Computed values

ZrTiPdAu [P4mm] by DFT-r2SCAN -> average Bader volume of Zr 16.1 Å^3, average Bader volume of Ti 13.1 Å^3, average Bader volume of Pd 19.6 Å^3, average Bader volume of Au 22.0 Å^3
cubic O12Pa3PbRb4 [Im-3m] by DFT-r2SCAN -> average Bader volume of Rb 22.5 Å^3, average Bader volume of Pb 14.5 Å^3, average Bader volume of Pa 15.4 Å^3, average Bader volume of O 15.0 Å^3
monoclinic Ag2In3Sn4 [C2/m] by DFT-r2SCAN -> average Bader volume of Ag 20.6 Å^3, average Bader volume of In 25.1 Å^3, average Bader volume of Sn 27.7 Å^3
CaMn6AlGe5 [Cm] by DFT-r2SCAN -> average Bader volume of Ca 12.6 Å^3, average Bader volume of Mn 13.2 Å^3, average Bader volume of Al 13.7 Å^3, average Bader volume of Ge 20.2 Å^3
tetragonal Al5NbTi2 [I4/mmm] by DFT-r2SCAN -> average Bader volume of Ti 12.7 Å^3, average Bader volume of Nb 20.8 Å^3, average Bader volume of Al 16.2 Å^3
triclinic Br8CsH2V [P-1] by r2SCAN+rVV10 -> average Bader volume of Cs 36.7 Å^3, average Bader volume of V 8.9 Å^3, average Bader volume of H 4.5 Å^3, average Bader volume of Br 34.6 Å^3
CaPtAl2 [Cmcm] by DFT-r2SCAN -> average Bader volume of Ca 14.1 Å^3, average Bader volume of Pt 38.5 Å^3, average Bader volume of Al 13.7 Å^3
YScO2S [P21/m] by DFT-r2SCAN -> average Bader volume of Y 13.2 Å^3, average Bader volume of Sc 9.8 Å^3, average Bader volume of O 13.6 Å^3, average Bader volume of S 33.1 Å^3
La6CAs2 [P21/c] by r2SCAN+rVV10 -> average Bader volume of La 29.3 Å^3, average Bader volume of C 17.4 Å^3, average Bader volume of As 33.0 Å^3
HfTi2Pd4Sb4 [I-42m] by DFT-r2SCAN -> average Bader volume of Hf 14.7 Å^3, average Bader volume of Ti 11.5 Å^3, average Bader volume of Pd 22.4 Å^3, average Bader volume of Sb 27.8 Å^3
orthorhombic Ba7Ge9In4 [Fmm2] by DFT-r2SCAN -> average Bader volume of Ba 30.4 Å^3, average Bader volume of In 29.1 Å^3, average Bader volume of Ge 32.9 Å^3
rhombohedral ordered GeTe0.875Se0.125 [R3m] by r2SCAN+rVV10 -> average Bader volume of Ge 20.8 Å^3, average Bader volume of Te 33.3 Å^3, average Bader volume of Se 28.7 Å^3
tetragonal InMgZr2 [I4/mmm] by DFT-r2SCAN -> average Bader volume of Mg 6.8 Å^3, average Bader volume of Zr 23.2 Å^3, average Bader volume of In 33.0 Å^3
tetragonal Ag2Br4Co [I-42m] by r2SCAN+U+rVV10 -> average Bader volume of Ag 21.6 Å^3, average Bader volume of Co 13.1 Å^3, average Bader volume of Br 32.0 Å^3
tetragonal Ag2CaF8 [I422] by DFT-r2SCAN -> average Bader volume of Ag 13.8 Å^3, average Bader volume of Ca 11.4 Å^3, average Bader volume of F 14.6 Å^3
orthorhombic Ca2Ga3 [Fdd2] by DFT-r2SCAN -> average Bader volume of Ca 15.1 Å^3, average Bader volume of Ga 27.9 Å^3